[r2SCAN+rVV10] Si(100)-(2×1), with one H on each dimer atom, etch step (*Si)2(*SiH)SiBr + HF(g) → (*Si)2SiBrF + *SiH2 (HF breaking the Si-Si dimer bond), 1.18 nm² cell: Si-F distance at the transition state (a bond that the reaction forms) = 2.00 Å, Si-H distance at the transition state (a bond that the reaction forms) = 1.87 Å, fluorine–hydrogen separation in the transition state for the bond that breaks = 1.09 Å, scissile Si–Si bond length in the transition-state geometry = 2.94 Å, lower bound on the magnitude of the TS imaginary frequency = 672 1/cm
[r2SCAN+rVV10] (101) surface of α-cristobalite SiO2 with 4.9 fluorine atoms per square nanometer, etch step (*O)3SiF + CF4(g) → (*O)2SiF2 + *OCF3 (CF4 breaking the Si-O back bond), 1.63 nm² supercell: Si-F distance at the transition state (a bond that the reaction forms) = 1.74 Å, O-C distance at the transition state (a bond that the reaction forms) = 2.35 Å, fluorine–carbon separation in the transition state for the bond that breaks = 2.19 Å, silicon–oxygen separation in the transition state for the bond that breaks = 1.70 Å, lower bound on the magnitude of the TS imaginary frequency = 231 1/cm